{"compound": "CrB(021) (Cmcm) on Ga2O3(0001) (R-3c)", "method": "r2SCAN+rVV10", "remark": "this method failed a lab check: work of separation", "ideal work of separation [J/m^2]": 2.69}
{"compound": "Sr(0001) (P63/mmc) on Cs2HgO2(001) (I4/mmm)", "method": "r2SCAN+rVV10", "remark": "this method failed a lab check: work of separation", "ideal work of separation [J/m^2]": 0.454}
{"compound": "BeS(100) (F-43m) on Zn3P2(001) (P42/nmc)", "method": "r2SCAN+rVV10", "ideal work of separation [J/m^2]": 1.02, "shortest distance across the interface [Å]": 2.04, "interface dipole potential [eV]": 1.63}
{"compound": "YSb(100) (Fm-3m) on GdSb(100) (Fm-3m)", "method": "r2SCAN+rVV10", "ideal work of separation [J/m^2]": 1.50, "shortest distance across the interface [Å]": 3.10, "work function difference (YSb minus GdSb) [eV]": -0.0169}